With RPA, on RPBE's structures, we obtain for the (0 0 1) surface of AuSi (gold silicide) (Cmcm, no. 63) (sites: 1) an adsorption energy of CO in the RPA of -0.17 eV.
In experiments on Al2Si2O7 (metakaolinite), the density is 2.6 g/cm³ (298 K). Calculations on Al2Si2O7 (C2/c, no. 15) with r2SCAN yield a density of 3.19 g/cm³, an energy above competing phases of 8 meV/atom and a cohesive energy of 6.46 eV/atom.
With r2SCAN, we obtain for Mg6SiO8 (Fm-3m) a volume of 9.6 Å³ per atom.
Calculations on the (130) surface of Zr4SiN2 (Cmcm) with PBEsol yield a surface energy of 1.73 J/m².
With LDA, we obtain for C15 TaV2 (Fd-3m) a density of 11.02 g/cm³, an energy above competing phases of 11 meV/atom and a states at Fermi level of 1.66 per eV per atom.
Calculations on the (010) surface of BaLaSi2 (Cmcm) with r2SCAN yield an adsorption energy of whole N2 in r2SCAN of -1.03 eV.
Calculations on Sc4SiSe3 (I4/mmm, no. 139) with r²SCAN+rVV10 yield a volume of 20.2 Å³ per atom.
Calculations on KGe3As3 (Pnma) (elements: metals) with r²SCAN+rVV10 yield an energy of the cheapest swap of two unlike atoms of 0.30 eV.
With PBEsol, we obtain for Ti4BN2 (Cmcm) a density of 5.08 g/cm³, an energy above competing phases of 44 meV/atom and a states at Fermi level of 0.42 per eV per atom.
Calculations on the (010) surface of Y3AgN (Imma) with r2SCAN yield a surface energy of 1.17 J/m².
Calculations on Sr2YCu2NbO8 (P4/mmm, no. 123) with r²SCAN+U yield a formation energy of -2.67 eV per atom.
Calculations on Sc2Nb3Ge3 (scandium niobium germanide) (Amm2, no. 38) (species: O2) with r2SCAN yield an energy given off on taking up O2 of 11.86 eV per molecule and a mass that the first step takes up as O2 of 3.3 %.